Calculated properties

Calculations on the (11-20) face of rhombohedral HgGa₄Sb₄Te (R3m, rhombohedral) (t_film = 6.5 Å) with HSE yield a calculated smallest direct gap of 1.092 eV.

Calculations on the (010) face of orthorhombic P₄N₆O (Pnnm, orthorhombic) (t_film = 6.9 Å) with AM05 yield an ionization energy of 6.4 eV.

With r²SCAN, we obtain for orthorhombic Cu₈Zn₄Al₇Ga (Fmm2, orthorhombic) a density of states within about 0.4 eV of the Fermi level of 0.249 states/eV per atom and an energy of mixing from Cu2ZnAl2 and Cu2ZnGa2 in the Pmmn structure of -2.388 meV/atom.

Calculations on the (11-20) face of rhombohedral KAcSeTe (R3m, rhombohedral) (t_film = 7.0 Å) with r²SCAN yield an electron affinity of 2.3 eV.

Calculations on the (0001) face of rhombohedral Nb₄W₃ (R-3m, rhombohedral) (t_film = 6.5 Å) with r2SCAN+SOC yield a density of states within about 0.2 eV of the Fermi level of 1.441 states/eV per atom.

With HSEsol, we obtain for the (101) face of tetragonal WGe₂ (I4/mmm, tetragonal) (t_film = 12.3 Å) a work function of 5.0 eV.

With TM, we obtain for a neutral In vacancy (site 3 of 4) in CaLa2In9 (P4/mmm) (24-atom cell) a density of states within about 0.4 eV of the Fermi level of 0.516 states/eV per atom.

With HSE, we obtain for trigonal Sc₂O (P-3m1, trigonal) a calculated band gap of 0.0 eV.

Calculations on a film with its surfaces parallel to the (10-10) planes of AuBi (roughly 12 angstroms thick) with GGA-PBEsol yield a density of states within about 0.2 eV of the Fermi level of 0.404 states/eV per atom.

Calculations on rhombohedral Sc₂₅Cd₂N₂₇ (R-3m, rhombohedral) (two solute atoms far from each other) with r²SCAN yield a density of states within about 0.4 eV of the Fermi level of 0.218 states/eV per atom and an interaction energy of the pair (negative for attraction) of -0.001 eV.

With vdW-DF-C09, we obtain for the (0001) face of rhombohedral La₂Pd₆Al (R-3m, rhombohedral) (t_film = 5.8 Å) (remark: doubtful: it includes the strain energy of another functional's geometry) a surface energy of 1.3 J/m².

With GGA-PBEsol, we obtain for a neutral Ni vacancy defect (site 7 of 7) in triclinic Cr₂Ni₁₃ (P-1, triclinic) (30-atom supercell, Ni-rich conditions) (remark: doubtful: the cells may be in different spin or electronic states, so their differences needn't come from the stated change) a formation energy of 1.7 eV.

Calculations on neutral Al on the Ni site (site 1 of 2) in monoclinic Ni₂CuAl₃ (P2₁/m, monoclinic) (supercell size: 24 atoms, reference: pure elements) with HSE (remark: doubtful: it includes the strain energy of another functional's geometry) yield a formation energy of 2.3 eV.

With HSE, we obtain for the (11-20) face of rhombohedral ordered InP₀.₂₅Sb₀.₇₅ (R3m, rhombohedral) (t_film = 9.0 Å) a calculated smallest direct gap of 1.367 eV.

Calculations on Ti6V6CrCu2 (Fmmm) with optPBE-vdW (remark: doubtful: it includes the strain energy of another functional's geometry) yield a formation energy of 0.0 eV per atom.

Calculations on Cr on the Co site in Heusler MnCo₂Si (1 in every 16 substituted) with GGA-PBEsol (remark: doubtful) yield a substitution energy of 0.4 eV.

Calculations on the (100) face of monoclinic RuPS (P2₁/c, monoclinic) (t_film = 5.3 Å) with GW (G0W0 from r2SCAN) yield a calculated band gap of 0.5 eV.

With AM05, we obtain for the (100) face of tetragonal WRu₃ (I4/mmm, tetragonal) (t_film = 3.8 Å) a work function of 4.2 eV.

Calculations on rhombohedral In₆GaAs₂Sb₅ (R3m, rhombohedral) with GGA-PBEsol yield a shear modulus (Hill average) of 21.24 GPa, a Young's modulus (Hill average) of 55.19 GPa, an elastic constant C11 of 76.14 GPa, an elastic constant C12 of 32.33 GPa and an elastic constant C13 of 27.09 GPa.

With HSE, we obtain for tetragonal TaMo₈ (I4/mmm, tetragonal) a calculated band gap of 0.0 eV.

With HSE, we obtain for OsTlOCl4 (C2/m) a density of states within about 0.2 eV of the Fermi level of 0.296 states/eV per atom.

Calculations on a neutral Li interstitial in Ni4ZnO8 (R-3m) (26-atom cell) with r²SCAN (remark: not the ground state) yield a largest shift of a host atom of 0.163 Å.

With mTASK, we obtain for a film with its surfaces parallel to the (11-20) planes of Sc₂SiS (parent-cubic {110} orientation, thickness of about 7 Å, with replacement of the outermost scandium by yttrium) (remark: doubtful) a density of states within about 0.2 eV of the Fermi level of 0.245 states/eV per atom.

Calculations on the (11-20) face of trigonal SrMg₂P₂ (P-3m1, trigonal) (t_film = 10.7 Å) with mBEEF (remark: doubtful: it includes the strain energy of another functional's geometry) yield a surface energy of 0.9 J/m².

Calculations on the (010) face of monoclinic YHOSe (P2₁/m, monoclinic) (t_film = 9.9 Å) with HSE yield a distance between the film's outermost nuclei of 9.442 Å and a shortest distance between two atoms of 0.960 Å.

With HSE, we obtain for In on the Ga site (3-fold site) in tetragonal FeGa₃ (P4₂/mnm, tetragonal) (1 in every 24 substituted) a calculated widest gap near the Fermi level of 0.888 eV and a calculated gap between filled and empty levels of 0.888 eV.

With r²SCAN, we obtain for a neutral B vacancy in ScRhNi2B (P4/mmm) (30-atom cell) a mean outward shift of the defect site's first shell of neighbours of -0.096 Å and a largest shift of a host atom of 0.196 Å.

Calculations on tetragonal Au₂Cu₂SnBi (I4mm, tetragonal) with DFT-LDA yield a density of states within about 0.4 eV of the Fermi level of 0.349 states/eV per atom.

Calculations on Mo on the Ti site in trigonal TiNbSi (P31m, trigonal) (1 in every 9 substituted) with r²SCAN yield a density of states within about 0.4 eV of the Fermi level of 0.737 states/eV per atom.

With DFT-LDA, we obtain for Ga substituting for Mg (site 1 of 2) in Mg3CdO4 (Pmn21) (1 in 12) (remark: doubtful: it includes the strain energy of another functional's geometry) a substitution energy of 1.7 eV.

With MGGAC, we obtain for a neutral Sb vacancy defect (site 2 of 2) in monoclinic Y₅ZrSb₆ (C2/m, monoclinic) (36-atom supercell) a density of states within about 0.4 eV of the Fermi level of 0.314 states/eV per atom.

Calculations on Sn on the Si site (site 3 of 5) in trigonal Ge₂Si₅C₅ (P3m1, trigonal) (1 in every 20 substituted) with r²SCAN yield a density of states within about 0.4 eV of the Fermi level of 0.108 states/eV per atom.